DFT results

Q: What does DD-PBE0 on HSE06 geometries give for interstitial Ti in wurtzite GaN in P63mc (charge +1, spin 3/2, about C3v symmetry, nucleus: Ga with 4 N at 1.84 to 2.05 Å and 1 Ti at 2.34 Å, 2.34 Å from the atom with the most spin, mean of 3 alike) (remark: the ground state is unsure)?
A: The ⁶⁹Ga nuclear quadrupole coupling eQV_zz/h is -57.0 MHz and the spin density integrated over the atom's Voronoi cell is 0.060 electrons.